Simulation summary

Crystal; Space group; Functional; Formation energy per atom [eV/atom]
Sc₂ZrNi₄Si₄; Immm; HSE06 hybrid DFT; -0.9